DFT results

monoclinic W3NbS2Se6 [Pm] by PBEsol -> density of states within about 0.4 eV of the Fermi level 0.262 states/eV per atom
trigonal W5Ta5N12 [P321] by r2SCAN -> density of states within about 0.4 eV of the Fermi level 0.344 states/eV per atom
orthorhombic TaPb2FeO6 [Pmma] by PBEsol (remark: not the ground state; doubtful) -> density of states within about 0.4 eV of the Fermi level 0.206 states/eV per atom, spin polarisation near the Fermi level -46.56 %
ZrMoSi4 [P2], +1.6% uniaxial strain along [001] by revTPSS -> density of states within about 0.4 eV of the Fermi level 0.312 states/eV per atom